Calculated properties

Within r2SCAN meta-GGA, tetragonal Br1 F4 K2 Rb1 Te1 Zr1 (I4mm) is found to have an E_form of -2.83 eV per atom.
Within PET-MAD, harmonic, on a structure that the potential relaxed and DFT didn't, Y2TaO5 (P-1) is found to have a lowest Γ-point optical phonon frequency from a machine-learned potential (negative if imaginary) of 82 cm⁻¹, a maximum phonon frequency at Γ from a machine-learned interatomic potential (no NAC) of 823 cm⁻¹, a lowest cell-doubling zone-boundary phonon frequency (MLIP, imaginary modes shown as negative) of 51 cm⁻¹, a wavenumber of the largest imaginary mode from a machine-learned force field (written as negative, 0 if absent) of 0 cm⁻¹, a maximum phonon frequency (machine-learning potential) of 825 cm⁻¹ and a mean phonon frequency ⟨ω⟩ (MLIP) of 340 cm⁻¹.
Within r2SCAN meta-GGA, rhombohedral Dy1 N2 Zr3 (R-3m) is found to have an E_form of -1.27 eV per atom.
Within r2SCAN meta-GGA, hexagonal Fe1 N3 Sr3 (P6_3/m) is found to have a crystallographic density Dx of 4.52 g/cm^3, a cohesive energy of 4.29 eV per atom and a density of states at the Fermi level of 0.029 per eV per atom.